{"compound": "O3-sodium titanium disulfide", "system": "(11-20) surface, slab thickness = 10.4 Å", "method": "HISS", "remark": "doubtful: it includes the strain energy of another functional's geometry", "surface energy [J/m2]": 0.25}
{"compound": "Sc3HfPd4", "space_group": "R-3m, No. 166", "system": "(11-20) surface, slab thickness = 6.9 Å", "method": "SevenNet-0 (machine-learned potential)", "surface energy [J/m2]": 0.99}
{"compound": "VNiGe", "space_group": "P21/m, No. 11", "system": "(0 1 0) surface, slab thickness = 6.1 Å", "method": "HSE06", "remark": "doubtful: it includes the strain energy of another functional's geometry", "surface energy [J/m2]": 2.23}
{"compound": "CdHg2Zn2Se5", "space_group": "Imm2", "system": "(100) surface, 8.3 Å film", "method": "vdW-DF2", "remark": "doubtful: it includes the strain energy of another functional's geometry", "surface energy [J/m2]": 0.35}